First-principles data

crystal & space group & case & method & remark & result \\
\hline
Hf(OiPr)4 adsorbed on amorphous SiO2 with 4.1 OH per nm² & - & not dissociated, surface concentration 0.34E14 cm-2 & rev-vdW-DF2//r2SCAN+rVV10 & the same calculation in r2SCAN+rVV10 missed its lab check; one small patch, and a learned potential made the glass; counts from the monomer, though the vapour can be largely dimers; the surface is metastable, as it has a lower form; at best metastable, as a reacted form is lower in r2SCAN+rVV10 & E$_{ad}$ (negative values indicate attraction to the surface) -1.44 eV \\
Si-site-doped SiGe (F-43m) with 7.3×10²⁰ Bi atoms per cm³ (3.12% of that sublattice) & - & ordered alloy, neutral dopants in a periodic supercell, undoped r2SCAN lattice parameters, without SOC & HSE06 on r2SCAN geometries & not checked against measurements & M$_{rms}$·V$_{cell}$ for dopant scattering of electrons (q = 0.57 Å⁻¹, states 0.04 eV from E$_c$) 48 eV Å³ \\
2,2,6,6-tetramethyl-3,5-heptanedione (enol) adsorbed on hydroxylated monoclinic HfO2(-111), with 2.3 terminal OH and 2.3 bridging OH per nm² & - & coverage 0.57 per nm², intact & r2SCAN+rVV10 & at best metastable, as a reacted form is lower in r2SCAN+rVV10 & Q$_{Bader}$(adsorbate), net 0.04 e; adsorbate-induced shift of the vacuum level -0.85 eV \\
amorphous In-Ga-O with In:Ga = 2:1 & - & Ga atom (neighbours O at 1.81, 1.82 and 1.84 Å; nearest metal In at 3.20 Å; 1.93 Å from the defect) with the most spin in its sphere at an O vacancy (charge +1; the missing O was bonded to 2 In and 1 Ga; nearest metals Ga at 1.9 Å, In at 2.0 Å, In at 2.7 Å, In at 3.3 Å and In at 3.5 Å) & DFT-r2SCAN & a learned potential made the glass; it may ionize in a larger cell; this form is never the stable one in HSE06 & s-orbital spin population in the atom's PAW sphere 0.061 electrons; l = 1 projected spin population in the atom's PAW augmentation sphere 0.081 electrons; d contribution to the atomic spin moment inside the PAW sphere 0.009 electrons \\
t-HfO$_2$:Al (P42/nmc) with 6.25% Al on the cation sublattice and 1.56% charge-compensating V_O on the O sublattice & - & coherent with the (111) plane of the polar phase at +2% biaxial strain, in its own most stable orientation, one SQS supercell (Hf$_{30}$Al$_2$O$_{63}$) & DFT-r2SCAN & not checked against measurements; the tetragonal cell is distorted, and is tetragonal only on average & tr(ε$_∞$)/3 4.57 \\
gas-phase dissociative ionization e⁻ + AlHPh → AlH + Ph⁺ + 2 e⁻ & - & - & PBE0-D3(BJ)//ωB97X-D3(BJ) & not checked against measurements & 0 K thermochemical limit for the reaction 10.73 eV \\
cubic diamond (carbon) & - & pair made of a C vacancy and H in an interstitial position, charge -2, spin 1/2, about Cs symmetry, nucleus: C with 3 C at 1.48 to 1.51 Å, with the most spin, mean of 2 alike & r2SCAN on HSE06 geometries & in a test radical the isotropic part was over 25% off the all-electron value & A$_{iso}$(¹³C) 200 MHz; dipolar ¹³C hyperfine coupling constant T (A∥ = a$_{iso}$ + 2T) 42.3 MHz \\
interstitial hydrogen in amorphous InGaZnO$_4$ quenched at 270 K/ps & - & structure 3, 168 atoms per cell & DD-PBE0 + transition-state theory with r2SCAN prefactors & a learned potential made the glass; the activation energy is too high, to judge by measurements & log10(D [cm²/s]) (q = +1, T = 100 °C) -22.6; log10(D [cm²/s]) (q = +1, T = 200 °C) -18.0; log10(D [cm²/s]) (q = +1, T = 300 °C) -15.1; log10(D [cm²/s]) (q = +1, T = 400 °C) -13.0 \\
beta-Ga2O3 & C2/m & P on Ga's site, tetrahedral Ga site, charge +2, no free-carrier scattering, 1e20 defects/cm³ & HSE06 (partly with r2SCAN force constants) + T-matrix and Boltzmann transport & the same calculation in r2SCAN missed its lab check on dopants that give free carriers; the defect's scattering is probably a little low; the longest shear waves are probably too slow & average phonon-defect scattering rate at 1 THz due to force-constant changes only 0.60 ns⁻¹ \\
Cl-covered Mo(100) at a coverage of 10.1 Cl atoms/nm², starting from the clean surface & - & removal of one surface atom as MoCl5(g), 0.79 nm² supercell & RPBE//r2SCAN+rVV10 & not checked against measurements; an upper bound; r2SCAN+rVV10's magnetism here may be an artefact & E$_{rem}$, lowest value among the sites found, any ligands sourced from the surface 5.36 eV \\
surface reaction SiHCl$_2$_ads → SiHCl_ads + Cl_ads on CoSi$_2$(110), Co/Si termination & - & - & harmonic transition-state theory on RPBE//rev-vdW-DF2 & - & log10 of the forward rate constant in s⁻¹ at 200 °C 8.6; log10 of the forward rate constant in s⁻¹ at 300 °C 9.3; log10 of the forward rate constant in s⁻¹ at 400 °C 9.9; 300 °C reverse rate constant per site at unit coverages, log10(k/s⁻¹) 9.9 \\
H-passivated Si(100)-2×1 surface made up of H–Si–Si–H dimers & - & gain peak (mostly the umbrella of CH3 bonded to Si) in the infrared difference spectrum (after less before, reacting groups only, field normal to the surface, 20 cm-1 line width) of the step Si-H* + SiMe3Cl → Si-SiMe3* + HCl, 1.2 nm² surface cell & r2SCAN+rVV10 & not checked against measurements; this method's intensities are noisy on Si and Ge, and weak ones by twofold or more; the product may have lower forms & IR band strength gained per cell, quoted for a single line with the same peak height 3.2 km/mol \\